Q: What does r2SCAN+U give for Li3Fe3CrO8 (space group C2/m)?
A: The magnetisation is 0.24 T.

Q: What does r2SCAN+rVV10 give for AgSeSn (space group P2<sub>1</sub>/c, no. 14)?
A: The mean interband ε2 from 800 to 2500 nm is 7.7.